* monoclinic MnW2Se2S4(100) [Pc], top layer Se, then Mn and, on the other side, top layer S, then W, S and S: r2SCAN+rVV10 avg. surface energy γs 0.19 J m⁻², work of cleavage 23.6 meV Å⁻², average isotropic surface stress (positive = tensile) 0.1 N/m
* UCuGa [P63/mmc], (11-20) surface, ending in UCuGa over UCuGa: r²SCAN work function 3.87 eV
* orthorhombic BaTa2O6(110) [Pbam], top layer a half layer of Ba, then O: r²SCAN displacement of surface barium atoms away from the middle of the slab -0.40 Å
* monoclinic Hf3O3N2 [Cm], self-trapped hole (STH): r²SCAN energy gain upon self-trapping 0.15 eV, trap level above the valence band edge 0.95 eV, lattice distortion energy 0.80 eV
* rhombohedral NaBS2 [R-3c], point defect V_Na, Δμ at the growth limit of lowest defect ΔHf: r2SCAN with HSE06 band edges (remark: further charges may be stable) formation energy in the 0 charge state with the Fermi level at the valence band maximum 1.14 eV, formation energy in the -1 charge state with the Fermi level at the valence band maximum 1.84 eV
* HfZrAu [I4mm], (101) surface, ending in Au over Hf and, on the other side, ending in Zr over Hf: r²SCAN avg. surface energy γs 2.05 J m⁻², average isotropic surface stress (positive = tensile) 1.8 N/m
* ferroelectric orthorhombic HfO2, point defect Ni_Hf: r2SCAN with HSE06 band edges spectral width of the emission at T = 300 K (e⁻ capture, initial q = -1) 0.68 eV
* orthorhombic Sr5In2Bi6(120) [Pbam], top layer a half layer of Sr, then SrBi: r2SCAN+rVV10 displacement of surface strontium atoms away from the middle of the slab -0.42 Å
* hexagonal Sc2(SeO3)3 [P63/m], point defect F_O, 12i site, fractional coordinates 0.17, 0.75, 0.58, growth regime where this defect forms most readily: r2SCAN with HSE06 band edges formation energy in the +1 charge state with the Fermi level at the valence band maximum -1.31 eV, formation energy in the 0 charge state with the Fermi level at the valence band maximum 1.39 eV, formation energy in the -1 charge state with the Fermi level at the valence band maximum 4.92 eV
* orthorhombic ordered Mg0.5Zn0.5Se [Pna21], point defect V_Zn: HSE06 (remark: further charges may be stable) E(2+/0) - E_VBM 0.64 eV, E_CBM - E(2+/0) 2.48 eV, E(0/2-) - E_VBM 1.15 eV, E_CBM - E(0/2-) 1.97 eV
* monoclinic BiAs3S6(10-2) [P21/m], top layer Bi, then S, from the bulk band edges: HSE06 VBM depth below vacuum 5.58 eV
* monoclinic KBOF2 [P21/c], point defect Pr_K, at (0.35, 0.72, 0.85) on a 4e lattice site: r2SCAN with HSE06 band edges (remark: further charges may be stable) emission FWHM at 300 K for hole capture in charge state +1 0.78 eV